DFT results

crystal; system; method; remark; mean length of the bonds involved in the stretch [Å]; Cartesian force constant of the bonded pair projected onto the bond axis [eV/Å²]
amorphous SiO2 surface model (OH coverage = 4.1 nm⁻²); "band of the Hf-O stretch of OH bonded to Hf (mixed with the motion of the slab's own bonds; the higher in wavenumber of 2 such; one mode per cell) at the reacting site before the step O-H* + O-Hf(OH)3* → (O)2Hf(OH)2* + H2O (earlier: HfCl4 binds at O-H and loses Cl as HCl, then H2O replaces the grafted group's Cl with OH, releasing HCl (three times)), 1.5 nm² surface cell"; r2SCAN+rVV10; one small patch, and a learned potential made the glass; 1.918; 25.4